Computed values

Within r²SCAN+rVV10, a sheet of Ca2MnBr6 (C2/m) (1 layer) is found to have an ionization potential of 6.82 eV. monoclinic Cu8Li (C2/m) was studied in OFR2, where its density of states within about 0.4 eV of the Fermi level equals 0.296 states/eV per atom. Within HSE, monoclinic KO6ScTi2 (C2/c) is found to have a shortest distance between two atoms of 1.781 Å. A neutral Cu-site vacancy (VCu) in hexagonal CuKTe (P-6m2) (24-atom cell) was studied in DFT-LDA (remark: doubtful), where its net spin moment of the cell equals 0.002 μB and its largest spin moment on one atom equals 0.000 μB. Within DFT-LDA, a neutral Au-site vacancy (VAu) (14-fold site) in rhombohedral Al2Au4MgY (R-3m) (32-atom cell) is found to have a density of states within about 0.4 eV of the Fermi level of 0.390 states/eV per atom. A neutral Cl-on-Cu antisite defect (ClCu) in bandylite (BClCuH4O4) (44-atom cell, from the pure elements) was studied in GGA-PBEsol, where its formation energy equals 4.36 eV. orthorhombic Ag2Au2Pd5Sn3 (Imm2) was studied in PET-MAD-S 1.6 (machine-learned potential), where its bulk modulus equals 110 GPa. monoclinic Li3Lu3S5Se (Cm) was studied in GGA-PBEsol, where its bulk modulus equals 53 GPa. Within HSE, a (100)-oriented surface of orthorhombic MgS3Zn2 (Cmc2_1) (5.8 Å film) is found to have an ionization potential of 7.24 eV. The (110) surface of ScZr2Bi (Cmcm) (8.3 Å film) was studied in DFT-LDA (remark: doubtful: it includes the strain energy of another functional's geometry), where its surface energy equals 1.79 J/m2. orthorhombic GaMgScSe4 (P222) was studied in SevenNet-0 (machine-learned potential), where its shear modulus (Hill average) equals 11.71 GPa, its Young's modulus (Hill average) equals 31.29 GPa, its highest zone-centre vibration of the computed cell equals 254.2 cm⁻¹, its energy of mixing from MgSc2Se4 and MgGa2Se4 in the P-42m structure equals 23.87 meV/atom, its Poisson's ratio (Hill average) equals 0.336 and its longitudinal speed of sound in a polycrystal equals 3.513 km/s. trigonal S2TaTe2Zr (P3m1) was studied in HSE06+D3(BJ), where its density of states within about 0.4 eV of the Fermi level equals 0.386 states/eV per atom. Within DFT-LDA, Pb-site Na (NaPb) (site 3 of 7) in orthorhombic Pb7SSe4Te2 (Fmm2) (1 in 14) is found to have a computed widest gap near the Fermi level of 0.325 eV and a computed gap between filled and empty levels of 0.000 eV. Hg-site In (InHg) (site 1 of 3) in triclinic Ag4Hg3Se9Sn2 (P1) (1 in 6) was studied in vdW-DF-C09, where its computed gap between filled and empty levels equals 0.000 eV. The (11-20) surface of hexagonal Gd2O3 (P-3m1) (3.7 Å film) was studied in GGA-PBEsol, where its largest spin moment on one atom equals 6.787 μB. Within r²SCAN+D3(BJ), Se-site Be (BeSe) in beta-InSe (P6_3/mmc) (1 in 16) is found to have a lattice constant a of 4.023 Å, a lattice constant c of 16.90 Å, a mean distance from the doped site to its 3 nearest neighbours of 2.473 Å and a change in volume per atom of -0.696 %.